First-principles data

## Mg₄Au in I4/mmm, #139
r2SCAN+SOC results
volume: 20.4 Å³/atom

## RhZrTi₄ in P4/mmm, #123
TM results
volume: 17.1 Å³/atom

## TaW4 in R-3m
PET-OMAD-S (machine-learned potential) results
volume: 16.0 Å³/atom

## K6B2AsP3 in P1
MACE-MPA-0 (machine-learned potential) results
volume: 29.6 Å³/atom